First-principles data

HfNiPb (space group F4̄3m) by OFR2 => orientationally averaged effective hole mass (harmonic average) 0.444 mₑ
Na₂Al₂S₃Se (space group C2) by MGGAC => orientationally averaged effective hole mass (harmonic average) 1.860 mₑ
CsTl₂I₃ (space group P3̄m1) by LDA => orientationally averaged effective hole mass (harmonic average) 0.742 mₑ, polycrystalline shear modulus in the Voigt-Reuss-Hill approximation 7.92 GPa, Hill-averaged Young's modulus 21.33 GPa, elastic stiffness c11 34.14 GPa, elastic stiffness c12 13.17 GPa
CsRb3Tl2Ag2Te4 (space group Pm) by LDA => orientationally averaged effective hole mass (harmonic average) 1.485 mₑ
MgZn₂SSe₂ (space group I4̄m2) by PBEsol+D3 => orientationally averaged effective hole mass (harmonic average) 0.358 mₑ
Na₂YCuI₅Br (space group P1) by r2SCAN (remark: doubtful) => orientationally averaged effective hole mass (harmonic average) 1.340 mₑ
LuTaO₄ (space group Cmc2₁) by r2SCAN => orientationally averaged effective hole mass (harmonic average) 1.861 mₑ
Au3N (space group Pm-3m) by r2SCAN => orientationally averaged effective hole mass (harmonic average) 0.199 mₑ
H6O2ICl (space group R3m) by rVV10 (remark: doubtful: two programs disagree under rVV10) => orientationally averaged effective hole mass (harmonic average) 2.041 mₑ
Be₄CdZn₃Se₈ (space group P3m1) by HLE16 => orientationally averaged effective hole mass (harmonic average) 0.764 mₑ
SbTaO₄ (space group I4₁/a) by r2SCAN => orientationally averaged effective hole mass (harmonic average) 1.039 mₑ
HfV₂MoO₆ (space group R3) by r2SCAN (remark: doubtful: the gap is so narrow that the bands may be inverted) => orientationally averaged effective hole mass (harmonic average) 4.497 mₑ
Ca₂Ge₂PAs₃ (space group C2) by AK13 => orientationally averaged effective hole mass (harmonic average) 0.462 mₑ
Cs₄H₄Se₃S (space group Cm) by PBEsol => orientationally averaged effective hole mass (harmonic average) 0.943 mₑ, highest phonon frequency at q = 0 for the cell used in the calculation 2568 cm-1, alloy formation enthalpy from the P21/m parent compounds CsHS and CsHSe 1.471 meV/atom
AgAlTe2 (space group P42/m) by vdW-DF3-opt1 => orientationally averaged effective hole mass (harmonic average) 0.503 mₑ, polycrystalline shear modulus in the Voigt-Reuss-Hill approximation 4.55 GPa, Hill-averaged Young's modulus 12.18 GPa, elastic stiffness c11 19.99 GPa, elastic stiffness c12 14.11 GPa
VWO₅ (space group P4/n) by rVV10 (remark: doubtful) => orientationally averaged effective hole mass (harmonic average) 2.661 mₑ
Na₂CdSnSe₂S₂ (space group C2) by r2SCAN+D3(BJ) => orientationally averaged effective hole mass (harmonic average) 0.653 mₑ
BeCdHgSe3 (space group P3m1) by PBEsol (remark: doubtful: the gap is so narrow that the bands may be inverted) => orientationally averaged effective hole mass (harmonic average) 0.106 mₑ
Ba₄BiSbO₈ (space group Cmmm) by BEEF-vdW => orientationally averaged effective hole mass (harmonic average) 1.222 mₑ
Ca₃S₂Se (space group P3̄m1) by MS-B86bl => orientationally averaged effective hole mass (harmonic average) 0.573 mₑ
SrPbO₃ (space group I4/mcm) by TASK => orientationally averaged effective hole mass (harmonic average) 0.578 mₑ
KNaS (space group P6₃/mmc) by AM05 => orientationally averaged effective hole mass (harmonic average) 0.793 mₑ
SnHfO₃ (space group R3m) by revTPSS => orientationally averaged effective hole mass (harmonic average) 0.927 mₑ
Mg₃AsCl₃ (space group Pm3̄m) by LDA (remark: doubtful) => orientationally averaged effective hole mass (harmonic average) 0.589 mₑ